Simulation summary

DFT-LDA run on indium tantalum niobium oxide In2TaNbO8 (space group P2) (remark: doubtful: it includes the strain energy of another functional's geometry) finished: energy of mixing from InTaO4 and InNbO4 in the P2/c structure = -0.106 meV/atom
vdW-DF-cx run on intermetallic HfNbSn(001) (space group I4/mmm), 15.2 Å thick film finished: density of states within about 0.2 eV of the Fermi level = 0.534 states/eV per atom
r2SCAN+D3(BJ) run on HgGaTeI (space group P3m1), sheet, 2-layer finished: hole mass (harmonic mean over directions) = 3.265 m_e
HSE06 hybrid DFT run on Zr2TiPdTe8 (space group Pm), sheet, 1 layer (remark: doubtful: it includes the strain energy of another functional's geometry) finished: formation energy = -0.80 eV/atom
DFT (PBEsol) run on barium cobalt oxide Ba5Co5O14 (space group P-3m1), S dopant on an O site (site 1 of 3), substitution level 1/14 finished: substitution energy = 1.76 eV
PBEsol+DMFT run on sodium barium niobium oxide NaBaNb2O6 (space group P4/mmm) finished: largest lasting moment of a d shell in the paramagnet = 0.118 μB, largest instantaneous moment of a d shell = 1.423 μB
r2SCAN meta-GGA run on intermetallic Ag3AuSn4 (space group Cmce) finished: density = 8.940 g/cm³, mean distance to the nearest neighbour = 2.834 Å, lattice constant a = 8.663 Å, lattice constant b = 15.29 Å, lattice constant c = 5.582 Å, mean distance from Au to its 8 nearest neighbours = 2.856 Å
HSE06 hybrid DFT run on intermetallic Hf6GaBi2(10-10) (space group P-62m), 6.6 Å thick film finished: calculated band gap = 0.00 eV